Calculated properties

Cu₂SiTe₃ (Fdd2, No. 43), Sb_Si, 1/4 substitution | HSE06 | calculated maximum gap around the Fermi energy: 0.570 eV | calculated E_LUMO − E_HOMO: 0.000 eV
Bi₅SbSe₂Te₇ (Cm, No. 8), two-dimensional (2D) nanosheet, 2 ML | HSE06+D3 | calculated E_g^dir: 0.918 eV
BaSnO3 (C2/c), (001) surface, 11.0 Å film | PBEsol | surface energy γ: 0.74 J/m²
FrGaS2 (C2/c) | PET-MAD-S 1.6 (machine-learned potential) | cell volume per atom: 33.2 Å³ per atom
hexagonal LiO (P6₃/mmc, No. 194), Cu_Li (site 2 of 2), x_Cu = 25% | r²SCAN | unit cell dimension a: 2.965 Å | cell length c: 8.658 Å | mean dopant–neighbour distance over the 6 closest atoms: 2.086 Å
rhombohedral Ba₂BiTaO₆, La_Ba, 1/8 substitution | r2SCAN+D3(BJ) | total spin magnetic moment of the cell: 1 μ_B | largest atomic spin magnetic moment: 0.156 μ_B
In₃Al₃GaP₂As₅ (Cm, No. 8) | MACE-MPA-0 (machine-learned potential) | isotropic shear modulus μ (Hill approximation): 28.87 GPa | aggregate Young's modulus Y (VRH): 75.82 GPa | ω_max(Γ) of the simulation cell: 401.3 cm^-1 | mixing energy relative to In₃Al₄P₂As₅ and In₃Ga₄P₂As₅ in the Cm structure: -0.650 meV/atom | ν_VRH: 0.313 | H_V (empirical estimate): 4.360 GPa
MgNi2In (P4/mmm), neutral Ni vacancy, 32-atom cell, from the pure elements | AM05 (remark: doubtful: it includes the strain energy of another functional's geometry) | formation energy: 0.32 eV
ordered AlP₀.₂₅As₀.₂₅Sb₀.₅ (Amm2, No. 38) | HSE06 | CBM effective mass: 0.22 m_e
ordered MoS₀.₅Se₁.₂₅Te₀.₂₅ (Pm, No. 6), Te_Mo[0] (next to 1 S, 3 Se and 2 Te), 24-atom supercell, referenced to the pure elements | HSE06+D3(BJ) (remark: doubtful: it includes the strain energy of another functional's geometry) | formation energy: 4.91 eV
Zr₄Co (Ibam, No. 72) | HSE06 | calculated electronic band gap: 0.00 eV
Sr₂RuH₆ (Fm-3m, No. 225) | SevenNet-0 (machine-learned potential) | isotropic shear modulus μ (Hill approximation): 21.57 GPa | aggregate Young's modulus Y (VRH): 56.99 GPa | c11: 82.77 GPa | c12: 38.20 GPa | c44: 21.11 GPa | ν_VRH: 0.321
scheelite HfGeO₄, Re_Hf, 1/10 substitution | HSE06 | calculated maximum gap around the Fermi energy: 2.811 eV | calculated E_LUMO − E_HOMO: 2.811 eV | total spin magnetic moment of the cell: 1 μ_B | largest atomic spin magnetic moment: 0.645 μ_B
chalcopyrite ZnSnSb₂, substitutional vanadium impurity at the tin site, x_V = 25% | Hartree-Fock (remark: doubtful: the moment doesn't fit the electron count, so bands are partly filled on this k-mesh) | total spin magnetic moment of the cell: 1.5 μ_B | largest atomic spin magnetic moment: 2.149 μ_B
AgIn₂Te₃I (Cm, No. 8), (010) surface plane, 8.9 Å slab | HSE06 | ionization potential (IP): 5.45 eV
tetragonal NaAlH₄, (101) surface plane, 4.5 Å slab | HISS | calculated electronic band gap: 6.53 eV
SrRh₂O₆ (P-31m, No. 162), (11-20) surface plane, 5.2 Å slab | r2SCAN+D3(BJ)-ATM | conduction band minimum below the vacuum level: 4.94 eV
elpasolite K₂NaFeF₆, V_Na[0], 40-atom supercell, referenced to the pure elements | WC (remark: doubtful: it includes the strain energy of another functional's geometry) | formation energy: 4.39 eV
Ta₇Mo (P-1, No. 2), Cᵢ[0], Ta-rich environment, 32 atoms per supercell | PBEsol | formation energy: -1.04 eV
Cr2Co (I4/mmm), (001) surface, 11.1 Å film | HSE06 (remark: doubtful) | work function φ: 4.96 eV
Y₂SnN (P6₃/mmc, No. 194), (11-20) surface plane, 8.7 Å slab | r²SCAN | calculated electronic band gap: 0.00 eV
LaNiGe (P4/nmm, No. 129), (100) surface plane, 6.3 Å slab | r²SCAN | work function φ: 2.63 eV
V₇Ru (I4/mmm, No. 139) | AM05 (remark: doubtful: it includes the strain energy of another functional's geometry) | heat of formation: -0.18 eV atom⁻¹
CoNi₆Ge₄ (P3m1, No. 156), V_Ge[0] (next to 10 Ni), calculated in a cell of 33 atoms | r²SCAN | average outward breathing displacement of the defect's nearest neighbours: -0.068 Å | greatest distance moved by any host atom: 0.986 Å